First-principles data

1. amorphous indium gallium zinc oxide (In:Ga:Zn = 1:3:2 in atomic ratio) with interstitial hydrogen, 168-atom sample no. 8: HSE06 + transition-state theory with r²SCAN prefactors (remark: a learned potential made the glass; the activation energy is too high, to judge by measurements) log10 diffusion coefficient (cm²/s) of the defect with charge +1 at T = 100 °C -17.0, log10 diffusion coefficient (cm²/s) of the defect with charge +1 at T = 200 °C -13.7, log10 diffusion coefficient (cm²/s) of the defect with charge +1 at T = 300 °C -11.6, log10 diffusion coefficient (cm²/s) of the defect with charge +1 at T = 400 °C -10.1
2. oxygen vacancy in amorphous Ga–Zn–O (Ga:Zn = 1:1), 162-atom sample no. 5: DD-PBE0 + transition-state theory with r²SCAN prefactors (remark: a learned potential made the glass; not checked against measurements; the highest saddle's energy is only estimated; a lower path may be missing) base-10 logarithm of the defect diffusivity in cm²/s at 100 °C, Fermi energy at the conduction band edge, with trapping at charge 0 -41.1, base-10 logarithm of the defect diffusivity in cm²/s at 200 °C, Fermi energy at the conduction band edge, with trapping at charge 0 -32.4, base-10 logarithm of the defect diffusivity in cm²/s at 300 °C, Fermi energy at the conduction band edge, with trapping at charge 0 -26.8, base-10 logarithm of the defect diffusivity in cm²/s at 400 °C, Fermi energy at the conduction band edge, with trapping at charge 0 -23.0
3. missing oxygen atom in a low-density amorphous InGaZnO4 network of 5.53 g/cm³, 168-atom sample no. 4: HSE06 (relaxed in HSE06) + transition-state theory with r²SCAN prefactors (remark: a learned potential made the glass; not checked against measurements; corrected for the glass's own relaxation) base-10 logarithm of the defect diffusivity in cm²/s at 100 °C, Fermi energy at the conduction band edge, with trapping at charge 0 -24.5, base-10 logarithm of the defect diffusivity in cm²/s at 200 °C, Fermi energy at the conduction band edge, with trapping at charge 0 -19.3, base-10 logarithm of the defect diffusivity in cm²/s at 300 °C, Fermi energy at the conduction band edge, with trapping at charge 0 -15.9, base-10 logarithm of the defect diffusivity in cm²/s at 400 °C, Fermi energy at the conduction band edge, with trapping at charge 0 -13.5
4. an O vacancy in amorphous In-Zn oxide (In:Zn = 1:1), 162-atom sample no. 4: HSE06 + transition-state theory with r²SCAN prefactors (remark: a learned potential made the glass; not checked against measurements; the highest saddle's energy is only estimated) log10 diffusion coefficient (cm²/s) of the defect with charge +2 at T = 100 °C -20.7, log10 diffusion coefficient (cm²/s) of the defect with charge +2 at T = 200 °C -16.7, log10 diffusion coefficient (cm²/s) of the defect with charge +2 at T = 300 °C -14.1, log10 diffusion coefficient (cm²/s) of the defect with charge +2 at T = 400 °C -12.2
5. interstitial H in amorphous In-Ga oxide (In:Ga = 1:2), 180-atom sample no. 2: r²SCAN + transition-state theory (remark: a learned potential made the glass; the activation energy is too high, to judge by measurements) log10 diffusion coefficient (cm²/s) of the defect with charge +1 at T = 100 °C -18.5, log10 diffusion coefficient (cm²/s) of the defect with charge +1 at T = 200 °C -14.9, log10 diffusion coefficient (cm²/s) of the defect with charge +1 at T = 300 °C -12.6, log10 diffusion coefficient (cm²/s) of the defect with charge +1 at T = 400 °C -10.9
6. an O vacancy in amorphous In-Ga-Zn oxide (In:Ga:Zn = 1:3:6), 154-atom sample no. 5: HSE06 (relaxed in HSE06) + transition-state theory with r²SCAN prefactors (remark: a learned potential made the glass; not checked against measurements) log10 diffusion coefficient (cm²/s) of the defect with charge +2 at T = 100 °C -22.8, log10 diffusion coefficient (cm²/s) of the defect with charge +2 at T = 200 °C -18.2, log10 diffusion coefficient (cm²/s) of the defect with charge +2 at T = 300 °C -15.2, log10 diffusion coefficient (cm²/s) of the defect with charge +2 at T = 400 °C -13.1
7. vacant O site in amorphous In–Ga–Zn oxide (In:Ga:Zn = 2:3:1), 174-atom sample no. 3: HSE06 (relaxed in HSE06) + transition-state theory with r²SCAN prefactors (remark: a learned potential made the glass; not checked against measurements) log10 diffusion coefficient (cm²/s) of the defect with charge +2 at T = 100 °C -20.5, log10 diffusion coefficient (cm²/s) of the defect with charge +2 at T = 200 °C -16.8, log10 diffusion coefficient (cm²/s) of the defect with charge +2 at T = 300 °C -14.4, log10 diffusion coefficient (cm²/s) of the defect with charge +2 at T = 400 °C -12.7
8. vacant O site in amorphous In–Ga–Zn oxide (In:Ga:Zn = 3:2:1), 174-atom sample no. 2: DD-PBE0 + transition-state theory with r²SCAN prefactors (remark: a learned potential made the glass; not checked against measurements; the highest saddle's energy is only estimated; corrected for the glass's own relaxation) log10 diffusion coefficient (cm²/s) of the defect with charge +2 at T = 100 °C -20.1, log10 diffusion coefficient (cm²/s) of the defect with charge +2 at T = 200 °C -15.9, log10 diffusion coefficient (cm²/s) of the defect with charge +2 at T = 300 °C -13.2, log10 diffusion coefficient (cm²/s) of the defect with charge +2 at T = 400 °C -11.4